First-principles data

Calculations on Zn3O2(CO3) [C2] (no spin) with r2SCAN+rVV10 yield a volume of 10.4 Å³/atom.
Calculations on Ca2PbSnTeSe3 [Pmmm] with r2SCAN+rVV10 yield a shear modulus of 30 GPa and a Young's modulus of 75 GPa.
With r2SCAN+rVV10, we obtain for CoAlCrBSe6 [C2/m] a formation energy of -0.53 eV/atom.
With r2SCAN+rVV10, we obtain for NiScSe [P4/nmm] a formation energy of -0.93 eV/atom.
Calculations on γ-FeO(OH) [Cmc21] with r2SCAN+U+rVV10, by a search for non-collinear orders yield a net moment with spins free to turn of 0.00 μB per formula unit.
With r²SCAN, we obtain for Ag3RhHfO5 [P-31m] a volume of 14.0 Å³/atom.
Calculations on NiPd3Au7 [Cm] with r²SCAN yield a density of 16.34 g/cm³, an energy above competing phases of 41 meV/atom, a cohesive energy of 3.77 eV/atom and a states at Fermi level of 0.39 per eV per atom.
With r2SCAN+U, we obtain for BaCr2RuO6 [Cmcm] (remark: the magnetic order is undecided) a net magnetic moment of 0.40 μB/atom.
With r²SCAN, we obtain for Ru5PdGa6 [Immm] a volume of 13.6 Å³/atom.
Calculations on LiBaSr2Sc2GaAs2O5 [Cmme] with HSE yield a calculated least direct gap of 1.96 eV.
Calculations on the Mn3IrAl(021) surface [P212121] with r²SCAN yield a surface energy of 1.89 J/m2.
Calculations on ReMnGe2 [Pmn21] with r²SCAN yield a volume of 15.5 Å³/atom.
With r²SCAN, we obtain for ScRhCu2 [P21/m] a net magnetic moment of 0.00 μB/atom.
With r²SCAN, we obtain for LaMoN3 [P4mm] a formation energy of -1.08 eV/atom.
Calculations on Hf3O5 [P21/c] with r²SCAN yield a volume of 12.5 Å³/atom.
Calculations on LiMgIrH6 [P-31c] with r²SCAN yield a net magnetic moment of 0.00 μB/atom.